Simulation summary

Calculations on diffusion of Mo along the Σ11 (113)[1-10] symmetric tilt GB in fcc Rh with r2SCAN (remark: this method missed its lab check) yield a segregation energy, E_seg, with respect to the most stable bulk site in Rh (negative for attraction) of -0.01 eV.